We ran PET-MAD-S 1.6 (machine-learned potential) on Zn2Sc3Ge (space group P-3m1, No. 164) and found that its lowest optical phonon at the zone centre (negative if imaginary) is 102.8 cm⁻¹.
We ran DFT (r2SCAN) on HfSn2O4 (space group P42/mbc, No. 135) and found that its mean electron mass is 0.47 electron masses.
We ran rigid-ion Morse (force field) on TiMg2GeO6 (space group C2/m, No. 12) and found that its lowest optical phonon at the zone centre (negative if imaginary) is 107.5 cm⁻¹.
When In2GaAlO6 (space group P-6m2) (at 20 GPa) is calculated with DFT (r2SCAN), the volume is 10.4 Å³ per atom.
When RbClF2 (space group R-3m, No. 166) is calculated with DFT (r2SCAN), the volume is 25.9 Å³ per atom.
We ran hybrid DFT (HSE06) on Ga3BN3P (space group P3m1, No. 156) (remark: doubtful: it includes the strain energy of another functional's geometry) and found that its energy of formation is -0.51 eV per atom.
We ran evGW0@r2SCAN on Cu2MgGeSe4 (space group I-42m, No. 121) (+3% uniaxial strain along [001], other dimensions held) and found that its calculated smallest direct gap is 0.744 eV.
When V5Mo2 (space group I4/mmm) is calculated with DFT (r2SCAN), the volume is 13.9 Å³ per atom.